First-principles data

- ErNi6Si4 (P-6m2): anisotropic Eliashberg theory in r2SCAN anisotropic Eliashberg Tc with the r2SCAN functional (incl. SOC correction, if any) 0.0 K
- N3 Sc2 Ti1 (I4/mmm, tetragonal): anisotropic Eliashberg theory in r2SCAN anisotropic Eliashberg Tc with the r2SCAN functional (incl. SOC correction, if any) 10.6 K
- Cu2 Si3 Y2 (Cmcm, orthorhombic): anisotropic Eliashberg theory in r2SCAN anisotropic Eliashberg Tc with the r2SCAN functional (incl. SOC correction, if any) 0.0 K
- N4 Y1 Zr4 (C2/m, monoclinic), spin-orbit: if heavy: anisotropic Eliashberg theory in r2SCAN anisotropic Eliashberg Tc with the r2SCAN functional (incl. SOC correction, if any) 8.6 K
- La3 O1 Y1 (Pm$\bar{3}$m, cubic): anisotropic Eliashberg theory in r2SCAN anisotropic Eliashberg Tc with the r2SCAN functional (incl. SOC correction, if any) 1.1 K
- B2 La4 N5 (C2/m, monoclinic): anisotropic Eliashberg theory in r2SCAN anisotropic Eliashberg Tc with the r2SCAN functional (incl. SOC correction, if any) 0.0 K
- Ga3 Zr2 (Fdd2, orthorhombic): anisotropic Eliashberg theory in r2SCAN anisotropic Eliashberg Tc with the r2SCAN functional (incl. SOC correction, if any) 0.2 K
- Al4 Co1 La1 (Pmma, orthorhombic): anisotropic Eliashberg theory in r2SCAN anisotropic Eliashberg Tc with the r2SCAN functional (incl. SOC correction, if any) 0.0 K
- scandium digermanide (ScGe$_2$) (Cmcm, orthorhombic): anisotropic Eliashberg theory in r2SCAN anisotropic Eliashberg Tc with the r2SCAN functional (incl. SOC correction, if any) 1.3 K
- S2 Sc4 Zn1 (Cmcm, orthorhombic): anisotropic Eliashberg theory in r2SCAN anisotropic Eliashberg Tc with the r2SCAN functional (incl. SOC correction, if any) 1.4 K
- hexagonal Pd2Ge (P-62m): anisotropic Eliashberg theory in r2SCAN anisotropic Eliashberg Tc with the r2SCAN functional (incl. SOC correction, if any) 0.0 K
- C2 Ge1 Ti3 (P6$_3$/mmc, hexagonal): anisotropic Eliashberg theory in r2SCAN anisotropic Eliashberg Tc with the r2SCAN functional (incl. SOC correction, if any) 0.0 K
- C3 Nb2 Zr1 (Immm, orthorhombic): anisotropic Eliashberg theory in r2SCAN anisotropic Eliashberg Tc with the r2SCAN functional (incl. SOC correction, if any) 9.6 K
- LaMgCu (P-62m): anisotropic Eliashberg theory in r2SCAN anisotropic Eliashberg Tc with the r2SCAN functional (incl. SOC correction, if any) 3.5 K
- Y6Ga2N (Fm-3m): anisotropic Eliashberg theory in r2SCAN anisotropic Eliashberg Tc with the r2SCAN functional (incl. SOC correction, if any) 1.0 K
- Sc3AlO (Pm-3m): anisotropic Eliashberg theory in r2SCAN anisotropic Eliashberg Tc with the r2SCAN functional (incl. SOC correction, if any) 0.8 K
- NiZnAl4 (P4/mmm), spin-orbit: if heavy: anisotropic Eliashberg theory in r2SCAN anisotropic Eliashberg Tc with the r2SCAN functional (incl. SOC correction, if any) 0.0 K
- O1 Ru1 Zr3 (Pnma, orthorhombic): anisotropic Eliashberg theory in r2SCAN anisotropic Eliashberg Tc with the r2SCAN functional (incl. SOC correction, if any) 6.2 K
- La2Rh4Zn3 (Cmce): anisotropic Eliashberg theory in r2SCAN anisotropic Eliashberg Tc with the r2SCAN functional (incl. SOC correction, if any) 0.2 K
- V3Al2C (P4132): anisotropic Eliashberg theory in r2SCAN anisotropic Eliashberg Tc with the r2SCAN functional (incl. SOC correction, if any) 0.5 K
- La2RhZn16 (R3m): anisotropic Eliashberg theory in r2SCAN anisotropic Eliashberg Tc with the r2SCAN functional (incl. SOC correction, if any) 1.2 K
- titanium nitride (TiN): anisotropic Eliashberg theory in r2SCAN anisotropic Eliashberg Tc with the r2SCAN functional (incl. SOC correction, if any) 12.1 K
- Ga1 Nb1 Zn2 (P4/mmm, tetragonal): anisotropic Eliashberg theory in r2SCAN anisotropic Eliashberg Tc with the r2SCAN functional (incl. SOC correction, if any) 0.0 K
- B1 Rh15 Sc5 (P4/mmm, tetragonal): anisotropic Eliashberg theory in r2SCAN anisotropic Eliashberg Tc with the r2SCAN functional (incl. SOC correction, if any) 1.2 K
- C1 Ti2 Zn1 (P6$_3$/mmc, hexagonal): anisotropic Eliashberg theory in r2SCAN anisotropic Eliashberg Tc with the r2SCAN functional (incl. SOC correction, if any) 1.3 K
- O-phase Ti$_2$NbAl: anisotropic Eliashberg theory in r2SCAN anisotropic Eliashberg Tc with the r2SCAN functional (incl. SOC correction, if any) 1.1 K
- Ga3 Se4 (Fd$\bar{3}$m, cubic): anisotropic Eliashberg theory in r2SCAN anisotropic Eliashberg Tc with the r2SCAN functional (incl. SOC correction, if any) 1.6 K
- Sc2BeSi3 (Fmmm): anisotropic Eliashberg theory in r2SCAN anisotropic Eliashberg Tc with the r2SCAN functional (incl. SOC correction, if any) 0.0 K
- Cd1 Nb2 Ru3 (P4/mmm, tetragonal): anisotropic Eliashberg theory in r2SCAN anisotropic Eliashberg Tc with the r2SCAN functional (incl. SOC correction, if any) 0.0 K
- N2 Sc1 Zr1 (P4/mmm, tetragonal): anisotropic Eliashberg theory in r2SCAN anisotropic Eliashberg Tc with the r2SCAN functional (incl. SOC correction, if any) 2.2 K
- Cu2 Ti3 (I4/mmm, tetragonal): anisotropic Eliashberg theory in r2SCAN anisotropic Eliashberg Tc with the r2SCAN functional (incl. SOC correction, if any) 23.2 K
- rhodium monoarsenide (RhAs) (Pnma, orthorhombic): anisotropic Eliashberg theory in r2SCAN anisotropic Eliashberg Tc with the r2SCAN functional (incl. SOC correction, if any) 0.7 K